DFT results

Task: estimate the GFN1-xTB (tight binding) result for Al3As2P (space group P3m1).
Answer: arithmetic mean of the Voigt and Reuss shear moduli 31.05 GPa, Young's modulus (Voigt–Reuss–Hill average) 80.88 GPa, single-crystal elastic constant C11 117.8 GPa, single-crystal elastic constant C12 47.85 GPa, single-crystal elastic constant C13 39.33 GPa and single-crystal elastic constant C33 125.9 GPa

Q: What does PBEsol give for Mo3Nb (space group C2/m) (R-3m site ordering)?
A: The ρ is 10.01 g/cm3 and the mean nearest-neighbour (NN) spacing is 2.735 Å.

Q: What does LDA give for a 2D sheet of MoTe4Ti?
A: The vacuum work function is 5.01 eV.

Q: What does RPBE give for CrB-type SiY (space group Cmcm) ((100) in-plane biaxial strain of +2.4%)?
A: The mean atomic volume is 22.8 A^3/atom.